Simulation summary

crystal & symmetry & theory & remark & energy of mixing from Fe2TeO6 and Fe2SeO6 in the P42/mnm structure [meV/atom] \\
\hline
Fe₄O₁₂SeTe & Cmmm & revPBE & doubtful: it includes the strain energy of another functional's geometry & 2.409 \\